Calculated properties

HSE06 predicts that NaSeO4 in P-1 has an atomic volume of 14.6 Å³ per atom.
PET-OMat-S (machine-learned potential) gives TiCo5 in Cmmm an atomic volume of 11.4 Å³ per atom.
WC predicts that LiScNiGe in F-43m has an atomic volume of 13.5 Å³ per atom.
mTASK predicts that NaLiTiF6 in P312 has a computed smallest direct gap of 6.440 eV.